Computed values

With HSE06 hybrid DFT, we obtain for Cu on Zr's site in ZrO2 (P42/nmc) (remark: this charge state isn't settled) a d_min(Cu–O), q = -3 of 2.16 Å and a distance of the Cu atom from the lattice site, charge -3 of 0.01 Å.
With DD-RSH-CAM, we obtain for Cuᵢ in ordered Hf₀.₅Zr₀.₅O₂ (P1̄, No. 2) (chemically ordered alloy) a d_min(Cu–O), q = +3 of 1.78 Å, a d_min(Cu–O), q = +2 of 1.89 Å, a d_min(Cu–O), q = +1 of 1.92 Å and a d_min(Cu–O), q = -1 of 1.94 Å.
Calculations on Cu_Ti in tetragonal perovskite BTO with r2SCAN meta-GGA (remark: the perfect host is probably unstable at 0 K) yield a d_min(Cu–O), q = -1 of 2.02 Å, a distance of the Cu atom from the lattice site, charge -1 of 0.06 Å, a d_min(Cu–O), q = -2 of 2.03 Å, a distance of the Cu atom from the lattice site, charge -2 of 0.10 Å, a d_min(Cu–O), q = -3 of 2.08 Å and a distance of the Cu atom from the lattice site, charge -3 of 0.08 Å.
With HSE06 hybrid DFT, we obtain for Cu_Be in wurtzite beryllia (P6₃mc, No. 186) a d_min(Cu–O), q = +1 of 1.81 Å, a distance of the Cu atom from the lattice site, charge +1 of 0.15 Å, a d_min(Cu–O), q = 0 of 1.84 Å, a distance of the Cu atom from the lattice site, charge 0 of 0.04 Å, a d_min(Cu–O), q = -1 of 1.92 Å and a distance of the Cu atom from the lattice site, charge -1 of 0.05 Å.
Calculations on Cuᵢ in cubic yttria with r2SCAN meta-GGA (remark: the guest may have taken a host atom's site) yield a d_min(Cu–O), q = -1 of 2.01 Å.